Calculated properties

## SiC (P63mc), recoiling Si atom, 4H polytype, on one of the polytype's inequivalent sites, bonded to 4 C, 192-atom cell at 0 K, kicked along [-0.2 -0.8 1 0.35], 54° from pointing at a bonded neighbour, on a line that passes 0.7 Å from the Si atom 4.3 Å ahead
r2SCAN molecular dynamics results
remark: not checked against measurements
threshold displacement energy (for any lasting damage): 64.5 eV
threshold displacement energy (for a Frenkel pair, not necessarily of the struck atom): 64.5 eV

## C (Fd-3m), recoiling C atom, bonded to 4 C, 184-atom cell at 0 K, kicked along [-1 -0.32 -0.49], 54° from pointing at a bonded neighbour, on a line that passes 0.4 Å from the C atom 2.9 Å ahead
r2SCAN molecular dynamics results
remark: not checked against measurements
threshold displacement energy (for any lasting damage): 41.0 eV
threshold displacement energy (for a Frenkel pair, not necessarily of the struck atom): 41.0 eV

## Al2O3, O primary knock-on atom (PKA), corundum structure, bonded to 4 Al, 190-atom cell at 0 K, kicked about 3° off [-1010], 48° from pointing at a bonded neighbour, on a line that passes 0.1 Å from the O atom 2.5 Å ahead
r2SCAN molecular dynamics results
remark: this method missed its lab check in oxides; the damage healed quickly in one run near room temperature
threshold displacement energy (for any lasting damage): 21.6 eV
threshold displacement energy (for a Frenkel pair, not necessarily of the struck atom): 21.6 eV

## AlN (P63mc), Al primary knock-on atom (PKA), wurtzite structure, bonded to 4 N, 192-atom cell at 0 K, kicked along [-0.51 0.89 -0.38 -1], 42° from pointing at a bonded neighbour, on a line that passes 0.5 Å from the N atom 4.3 Å ahead
r2SCAN molecular dynamics results
remark: not checked against measurements
threshold displacement energy (for any lasting damage): 49.1 eV
threshold displacement energy (for a Frenkel pair, not necessarily of the struck atom): 49.1 eV